HSE06 predicts that a slab cut parallel to the (110) plane of Nb₂IrPd (≈8 Å thick, Nb → Ta substitution at the outermost Nb sites) has a calculated bandgap energy of 0.00 eV.
r2SCAN gives the (111) face of cubic Rb₂PdF₆ [Fm3̄m] (film thickness 14.8 Å) a conduction band minimum below the vacuum level of 4.59 eV.
HISS predicts that the (001) face of orthorhombic Bi₂SSe₂ [Pnma] (film thickness 5.8 Å) has a calculated bandgap energy of 1.43 eV.
LDA gives Au incorporated on the Co sublattice (AuCo) in rhombohedral LaCo [R3̄m] (site fraction 1/14) (remark: doubtful: it includes the strain energy of another functional's geometry) a substitution energy E_sub of -0.42 eV.
PET-MAD-S 1.6 (machine-learned potential) predicts that cubic ReSeTe [F4̄3m] has a mean atomic volume of 22.4 Å3/atom.
r2SCAN gives Ge incorporated on the Ga sublattice (GeGa) in orthorhombic Hf₅Ga [Cmmm] (site fraction 1/6) an a of 4.330 Å, a b lattice parameter of 13.37 Å, a lattice parameter c of 4.293 Å, an average nearest-neighbor distance at the 12-coordinate dopant site of 3.058 Å and a relative change in mean atomic volume of -0.127 %.
r2SCAN gives the (112̄0) face of rhombohedral TlAsF₆ [R3̄] (film thickness 7.6 Å) an IP of 9.15 eV.
MACE-MPA-0 (machine-learned potential) gives monoclinic Co₂Pt₃Mn₄ [C2/m] a G_VRH of 69.65 GPa, an E_VRH of 178.8 GPa, a Γ-point frequency of the computational cell's topmost phonon branch of 211.9 cm^-1, a VRH Poisson's ratio of 0.283, a longitudinal acoustic velocity (polycrystalline average) of 4.319 km/s and a polycrystalline shear wave velocity of 2.375 km/s.
HSE06 predicts that the (100) face of tetragonal CaFeCoC₂ [I4̄m2] (film thickness 6.8 Å) (remark: doubtful: it includes the strain energy of another functional's geometry) has a surface energy of 2.06 J m-2.
HSE06 predicts that the (110) surface of SnTe3 [P4/nmm] (9.3 Å film) has a calculated bandgap energy of 0.00 eV.
r2SCAN+SOC gives Bi substituting for Ti (site 2 of 2) in D024 TiPt3 [P63/mmc] (1 in 12) an electronic density of states near the Fermi level (within about 0.4 eV) of 0.517 states/eV per atom.
HSE06 gives a neutral missing As atom (VAs) in tetragonal YAsTe [P4/nmm] (supercell size: 48 atoms, reference: pure elements) (remark: doubtful: it includes the strain energy of another functional's geometry) a formation enthalpy of 1.11 eV.
HSE06 gives the (112̄0) face of hexagonal Mn₄AuC₂As [P6̄m2] (film thickness 7.4 Å) an electronic density of states near the Fermi level (within about 0.2 eV) of 0.281 states/eV per atom, a spin polarization near the Fermi level of 2.27 % and a maximum site-projected spin moment of 3.762 Bohr magnetons.
PBEsol predicts that Ni incorporated on the Si sublattice (NiSi) in triclinic Hf₂ZnSi [P1̄] (site fraction 1/8) has a substitution energy E_sub of 1.67 eV.
rev-vdW-DF2 gives a neutral Hf vacancy (site 2 of 4) in Hf4ZrSe5Te5 [P3m1] (45-atom cell) an electronic density of states near the Fermi level (within about 0.4 eV) of 0.261 states/eV per atom.
PET-MAD-S 1.6 (machine-learned potential) predicts that Pb substituting for Ge (site 3 of 3) in Y2Pt3AlGe4 [P-4m2] (1 in 16) has a substitution energy E_sub of 1.32 eV.